## amorphous InGaZnO4, Ga atom (bonded to 4 O; 3.22 Å from the defect) at interstitial H (charge -1; as H on metal; nearest metals Ga at 1.7 Å, Zn at 1.7 Å, Zn at 2.8 Å, Ga at 3.1 Å and Zn at 3.2 Å)
LAK on r2SCAN geometries results
remark: such values missed their lab check; a learned potential made the glass; usually not the lowest form at this charge
quadrupole interaction constant C_Q of the ⁷¹Ga nucleus: 12.8 MHz

## amorphous In-Ga-Zn-O (In:Ga:Zn = 1:3:2), Ga atom (bonded to 4 O; 3.28 Å from the defect) at interstitial H (charge -1; as H on metal; nearest metals Zn at 1.7 Å, Zn at 1.7 Å, Zn at 2.4 Å, Zn at 3.1 Å and In at 3.1 Å)
r²SCAN results
remark: such values missed their lab check; a learned potential made the glass; usually not the lowest form at this charge
quadrupole interaction constant C_Q of the ⁷¹Ga nucleus: -23.5 MHz
asymmetry parameter η of the electric field gradient tensor: 0.66

## a-Ga2O3, Ga atom (bonded to 5 O; to 4 O without the defect; 3.83 Å from the defect) at an O vacancy holding one H (charge -1; as H on metal; the missing O was bonded to 4 Ga; nearest metals Ga at 1.9 Å, Ga at 2.1 Å, Ga at 2.2 Å, Ga at 2.3 Å and Ga at 3.2 Å)
r²SCAN results
remark: such values missed their lab check; a learned potential made the glass; metals trap two of the electrons, and in HSE06 such forms are almost never as stable as charge +1
quadrupole interaction constant C_Q of the ⁷¹Ga nucleus: -10.2 MHz
asymmetry parameter η of the electric field gradient tensor: 0.32

## amorphous In-Ga-Zn oxide (In:Ga:Zn = 2:2:1), Ga atom (bonded to 4 O; 3.50 Å from the defect) at interstitial H (charge -1; as a hydroxyl; nearest metals Zn at 2.4 Å, Zn at 2.5 Å, In at 2.8 Å, In at 2.9 Å and In at 2.9 Å)
HSE06 on r2SCAN geometries results
remark: such values missed their lab check; a learned potential made the glass; metals trap two of the electrons, and in HSE06 such forms are almost never as stable as charge +1; includes a lasting rearrangement of the glass
quadrupole interaction constant C_Q of the ⁷¹Ga nucleus: -14.7 MHz

## non-crystalline Ga-Zn oxide of metal composition Ga:Zn = 2:1, Ga atom (bonded to 4 O at 1.80 to 1.87 Å), sample 2, generated by quenching, no defect introduced
r²SCAN results
remark: such values missed their lab check; a learned potential made the glass
quadrupole interaction constant C_Q of the ⁷¹Ga nucleus: -14.9 MHz
asymmetry parameter η of the electric field gradient tensor: 0.16

## non-crystalline In-Ga oxide of metal composition In:Ga = 1:1, Ga atom (bonded to 5 O; to 4 O without the defect; 3.70 Å from the defect) at an O vacancy (charge +2; the missing O was bonded to 2 In and 1 Ga; nearest metals In at 2.1 Å, In at 2.4 Å, Ga at 2.6 Å, Ga at 3.6 Å and In at 3.7 Å)
r²SCAN results
remark: such values missed their lab check; a learned potential made the glass; includes a lasting rearrangement of the glass
quadrupole interaction constant C_Q of the ⁷¹Ga nucleus: 20.0 MHz
asymmetry parameter η of the electric field gradient tensor: 0.49

## amorphous In-Ga-Zn-O (In:Ga:Zn = 2:1:1), Ga atom (bonded to 4 O; to 5 O without the defect; 3.24 Å from the defect) at interstitial H (charge -1; as H on metal; nearest metals In at 1.8 Å, Zn at 1.9 Å, Zn at 1.9 Å, Zn at 2.3 Å and Ga at 3.2 Å)
r²SCAN results
remark: such values missed their lab check; a learned potential made the glass; usually not the lowest form at this charge
quadrupole interaction constant C_Q of the ⁷¹Ga nucleus: 15.1 MHz
asymmetry parameter η of the electric field gradient tensor: 0.38

## amorphous In-Ga-Zn-O (In:Ga:Zn = 1:4:1), Ga atom (bonded to 4 O; 2.54 Å from the defect) at an O vacancy (charge +2; the missing O was bonded to 1 In and 2 Ga; nearest metals Ga at 2.1 Å, Ga at 2.3 Å, Ga at 2.5 Å, In at 2.9 Å and Ga at 2.9 Å)
HSE06 on r2SCAN geometries results
remark: such values missed their lab check; a learned potential made the glass; the sign means little, as η is near 1
quadrupole interaction constant C_Q of the ⁷¹Ga nucleus: -7.2 MHz